Crystal & Symmetry & Method & Refractive index for 589 nm light polarised parallel to the c-axis & Refractive index at 589 nm for light polarized along a & n (E ∥ b, λ = 589 nm) \\
\hline
CsAgCu₂Se₂ & C2/m & r2SCAN+rVV10 shifted to the HSE06 gap & 2.26 & 2.49 & 2.60 \\